First-principles data

formula; space group; method; result
Heusler AlNi2V; -; r²SCAN; formation energy -0.40 eV/atom
Al2AmCeO6; Imm2, #44; HSE06; "sizes of the largest moments within atomic spheres (Am) 5.51 μB; sizes of the largest moments within atomic spheres (Ce) 0.94 μB"
Y2Rh2Al3; C2/m; r²SCAN; resistivity times mean free path along worst axis 22.2 ×10⁻¹⁶ Ω m²
HScSe; P-6m2, #187; r²SCAN; bulk modulus 99 GPa